Q: What does DFT-PBEsol give for Ni12VSi3 (Im-3m)?
A: The formation enthalpy is -0.45 eV per atom.

Q: What does r2SCAN+rVV10 give for InLiSiTeSe3 (P1)?
A: The formation enthalpy is -0.71 eV per atom.

Task: estimate the r2SCAN+rVV10 result for PtBa2 (Pnma).
Answer: formation enthalpy -0.60 eV per atom

Q: What does DFT-r2SCAN give for Sc4CO3 (I4/mmm)?
A: The formation enthalpy is -2.72 eV per atom.

Q: What does DFT-HSE06 give for SbAsO4 (C222_1)?
A: The formation enthalpy is -1.25 eV per atom.

Q: What does r2SCAN+rVV10 give for Nb3NiF18 (R32)?
A: The formation enthalpy is -3.07 eV per atom.

Q: What does DFT-r2SCAN give for CuCo5Se8 (F-43m)?
A: The formation enthalpy is -0.35 eV per atom.

Task: estimate the r2SCAN+rVV10 result for AlNiSc2 (Fm-3m) (treated as non-magnetic).
Answer: formation enthalpy -0.40 eV per atom

Q: What does r2SCAN+rVV10 give for W13Ta3Rb3S32 (P-6)?
A: The formation enthalpy is -1.05 eV per atom.

Q: What does r2SCAN+rVV10 give for TaTlO3 (Pm-3m)?
A: The formation enthalpy is -2.44 eV per atom.

Q: What does r2SCAN+rVV10 give for BeAg2SiSe2S2 (Pc)?
A: The formation enthalpy is -0.56 eV per atom.

Task: estimate the DFT-PBEsol result for NbTaC (Pnma).
Answer: formation enthalpy -0.62 eV per atom

Q: What does r2SCAN+rVV10 give for LiCl·H2O (Pmma)?
A: The formation enthalpy is -1.49 eV per atom.
In the lab, LiCl(H2O)1 (phase not stated) shows a formation enthalpy of -170.31 kcal/mol (298 K).

Q: What does DFT-r2SCAN give for CuGdGe24Si32P5H (P1)?
A: The formation enthalpy is 0.01 eV per atom.

Task: estimate the r2SCAN+D3 result for Ta2SbSe2 (P2_1/m).
Answer: formation enthalpy -0.64 eV per atom

Task: estimate the r2SCAN+rVV10 result for GeNb7S16 (P-1).
Answer: formation enthalpy -1.05 eV per atom

Q: What does HSE06+D3 give for chalcopyrite copper gallium telluride (I-42d)?
A: The formation enthalpy is -0.34 eV per atom.
Experiment gives it a formation enthalpy of -168.2 kJ/mol.

Task: estimate the DFT-r2SCAN result for RuZrTe (Pnma).
Answer: formation enthalpy -0.57 eV per atom

Task: estimate the r2SCAN+rVV10 result for ZnPdNb6 (Pm-3).
Answer: formation enthalpy -0.10 eV per atom

Q: What does DFT-PBEsol give for BeCo2Si (Fm-3m)?
A: The formation enthalpy is -0.67 eV per atom.

Q: What does vdW-DF3-opt2 give for Ti2Al2S7 (P-3m1)?
A: The formation enthalpy is -1.27 eV per atom.

Task: estimate the DFT-r2SCAN result for Be2Ni5Ta (P4/mmm).
Answer: formation enthalpy -0.35 eV per atom

Task: estimate the DFT-r2SCAN result for BaIrO4 (P-1).
Answer: formation enthalpy -1.58 eV per atom

Q: What does DFT-r2SCAN give for NiCoFe2P8 (P1)?
A: The formation enthalpy is -0.43 eV per atom.